DFT results

| compound | symmetry | case | theory | result |
|---|---|---|---|---|
| CuSn$_{4}$ | Ccce, orthorhombic | uniaxial [010] strain of -1% | r2SCAN | lowest optical phonon at the zone centre (negative if imaginary) 35.53 cm⁻¹ |
| Li$_{2}$CdSnBr$_{6}$ | R3, rhombohedral | +1.5% (10$\bar{1}$0) biaxial strain, out-of-plane dimension fixed | PBEsol | lowest optical phonon at the zone centre (negative if imaginary) 49.20 cm⁻¹ |
| L10 FePt | P4/mmm, tetragonal | - | EAM (force field) | lowest optical phonon at the zone centre (negative if imaginary) 161.0 cm⁻¹ |
| Li2TlBiO4 | I-42m | - | HISS+SOC | lowest optical phonon at the zone centre (negative if imaginary) 100.5 cm⁻¹ |
| Lu$_{2}$CrO$_{6}$ | I$\bar{4}$2m, tetragonal | [110]–[001] shear strain: +3% | r2SCAN | lowest optical phonon at the zone centre (negative if imaginary) 73.70 cm⁻¹; mean electronic relative permittivity 4.296; long-wavelength refractive index (mean over directions) 2.073 |
| CaNbNO$_{2}$ | P4mm, tetragonal | - | PBEsol | lowest optical phonon at the zone centre (negative if imaginary) 124.0 cm⁻¹; mean electronic relative permittivity 5.398; long-wavelength refractive index (mean over directions) 2.323 |
| Hg$_{2}$Mg$_{2}$Se$_{3}$Te | P$\bar{4}$m2, tetragonal | - | LDA | lowest optical phonon at the zone centre (negative if imaginary) 16.29 cm⁻¹ |
| Ba$_{2}$Ni$_{3}$ | P$\bar{3}$m1, trigonal | - | PET-OMat-S (machine-learned potential) | lowest optical phonon at the zone centre (negative if imaginary) 28.73 cm⁻¹ |